DFT results

## wurtz-kesterite Li2ZnSnS4
r2SCAN's bands fitted to HSE06's (with spin-orbit coupling) results
band gap of the bands used, in HSE06 with spin-orbit coupling: 3.37 eV

## K2SrMgSb2 in Pmc21
r2SCAN's bands fitted to HSE06's (with spin-orbit coupling) results
band gap of the bands used, in HSE06 with spin-orbit coupling: 1.17 eV

## Ag2InGaTe4 in No. 82
r2SCAN's bands fitted to HSE06's (with spin-orbit coupling) results
band gap of the bands used, in HSE06 with spin-orbit coupling: 1.07 eV

## LiSbTeO6 in No. 146, temperature: 600, bands: hse06, carriers: electrons, doping: 19
r2SCAN's bands fitted to HSE06's (with spin-orbit coupling) results
band gap of the bands used, in HSE06 with spin-orbit coupling: 3.23 eV

## Be2C in Fm-3m
r2SCAN's bands fitted to HSE06's (with spin-orbit coupling) results
band gap of the bands used, in HSE06 with spin-orbit coupling: 1.91 eV